Calculated properties

When a Mn_Cr center (site 2 of 2) in Cr4LaSe8 (#166) (1 out of 8) is calculated with HSE06, the net spin magnetisation per cell is 23 Bohr magnetons and the maximum site-projected spin moment is 3.696 Bohr magnetons. When a Hf_Al center in chalcopyrite copper aluminum ditelluride (dopant: Hf, 10%) is calculated with r²SCAN, the net spin magnetisation per cell is 1 Bohr magnetons and the maximum site-projected spin moment is 0.553 Bohr magnetons. We ran GGA-PBEsol on a Pt_Ga center in wolframite-type gallium tantalate (1 out of 4) (remark: doubtful: the moment doesn't fit the electron count, so bands are partly filled on this k-mesh) and found that its net spin magnetisation per cell is 0.561 Bohr magnetons and its maximum site-projected spin moment is 0.254 Bohr magnetons. When a Rh_Mg center (3-fold site) in magnesium boron nitride (#194) (1 out of 24) is calculated with GGA-PBEsol (remark: doubtful: the moment doesn't fit the electron count, so bands are partly filled on this k-mesh), the net spin magnetisation per cell is 0.622 Bohr magnetons and the maximum site-projected spin moment is 0.293 Bohr magnetons. We ran r2SCAN+D3(BJ)-ATM on a Mg_P center in a sheet of AgP2S6V (1 out of 4) (remark: not the ground state) and found that its net spin magnetisation per cell is 3 Bohr magnetons and its maximum site-projected spin moment is 1.819 Bohr magnetons. When a Vac_Al^0 center (site 1 of 2) in Al3GaN4 (#121) (40-atom supercell) is calculated with r²SCAN, the net spin magnetisation per cell is 3 Bohr magnetons and the maximum site-projected spin moment is 0.532 Bohr magnetons. When Zr substituting for La in LaCuO3 (Ama2) (1 in 8) is calculated with WC, the net spin magnetisation per cell is 0.997 Bohr magnetons and the maximum site-projected spin moment is 0.168 Bohr magnetons. When Si substituting for B (site 3 of 5) in AlB5N6 (P3m1) (20% Si) is calculated with LC-ωPBE (remark: doubtful), the net spin magnetisation per cell is 0.056 Bohr magnetons and the maximum site-projected spin moment is 0.009 Bohr magnetons. When a Sn_Sb center in F6Rb3Sb (#146) (1 out of 4) is calculated with r²SCAN, the net spin magnetisation per cell is 1 Bohr magnetons and the maximum site-projected spin moment is 0.214 Bohr magnetons. We ran PBEsol+SOC on a Nb_Zn center (site 4 of 5) in 15R-zinc sulfide (#160) (dopant: Nb, 20%) and found that its net spin magnetisation per cell is 0.963 Bohr magnetons, its maximum site-projected spin moment is 0.557 Bohr magnetons and its magnitude of the largest atomic orbital magnetic moment is 0.007 Bohr magnetons. When a Vac_Ga^0 center (site 6 of 8) in a sheet of Ga4SSeTe2 (32-atom supercell) is calculated with TM (remark: doubtful), the net spin magnetisation per cell is 0.333 Bohr magnetons and the maximum site-projected spin moment is 0.075 Bohr magnetons. When Zr substituting for Hf in MgV2HfO6 (R3) (1 in 4) is calculated with r²SCAN, the net spin magnetisation per cell is 16 Bohr magnetons and the maximum site-projected spin moment is 1.659 Bohr magnetons. We ran r²SCAN on an O_F center (1-fold site) in palladium tetrafluoride (#43) (dopant: O, 12.5%) and found that its net spin magnetisation per cell is 1 Bohr magnetons and its maximum site-projected spin moment is 0.836 Bohr magnetons. We ran r2SCAN+rVV10 on Mn substituting for Ca in CaAl2O4 (P21/m) (1 in 4) and found that its net spin magnetisation per cell is 5 Bohr magnetons and its maximum site-projected spin moment is 4.444 Bohr magnetons. We ran GGA-PBEsol on a N_O center (site 1 of 2) in Ba2O3Sr (#70) (1 out of 12) and found that its net spin magnetisation per cell is 1 Bohr magnetons. We ran PBEsol+U on a Hg_Na center in KNa2O4V (#121) (1 out of 8) and found that its net spin magnetisation per cell is 1 Bohr magnetons and its maximum site-projected spin moment is 0.357 Bohr magnetons.